First-principles data

| Crystal | Space group | System | Functional | Minimum Au/Cs site-exchange energy [eV] |
|---|---|---|---|---|
| CsAuIn2S4 | P-3m1 | elements: Au and Cs | r²SCAN+rVV10 | 1.06 |